Simulation summary

Formula & Space group & Case & Functional & Result \\
\hline
Hf$_2$CoNi$_3$Si$_4$ & P-4m2, no. 115 & Bi$_\text{Si}$ (next to 2 Co, 2 Ni and 1 Si), 25% Bi substitution & HSE06 & density of states within about 0.4 eV of the Fermi level 0.309 states/eV per atom; spin polarisation near the Fermi level -10.56 %; net spin moment of the cell 1.571 μB; largest spin moment on one atom 1.605 μB \\
Zr$_3$GeSi & C2/m, no. 12 & Sn$_\text{Si}$, 1 of 6 replaced & HSE06 & density of states within about 0.4 eV of the Fermi level 0.587 states/eV per atom \\